Q: What does r²SCAN give for an As–Zn defect pair (As_Ga–Zn_Ga) in gallium(III) arsenide (GaAs) (charge -1, atom: As with 4 As at 2.53 to 2.61 Å, part of the defect)?
A: The net Bader charge on As in the ground state is 0.21 e and the As Bader charge variation ΔQ with respect to the perfect lattice is 0.88 e.

Q: What does r2SCAN on r2SCAN+rVV10 geometries give for an As atom (in AsH; bonded to H, and to N and Si of the surface) of reacted AsH3 (split into AsH (on N and Si), H (on Si) and H (on N)) on pristine β-Si₃N₄(0001) (coverage 0.67 per nm²) (remark: the surface is metastable, as it has a lower form; other products may be lower)?
A: The net Bader charge of the arsenic atom in the ground state is 0.36 e, the As Bader charge (core-hole state, incl. hole charge) is 0.28 e and the adsorbate Bader electron gain in the core-hole state (overstates charge transfer) is 0.78.

Q: What does r²SCAN give for an As–H defect pair (As_Te–Hᵢ) in cadmium telluride (CdTe) (charge 0, atom: As with 1 H at 1.54 Å and 3 Cd at 2.62 Å, part of the defect)?
A: The net Bader charge on As in the ground state is -0.25 e.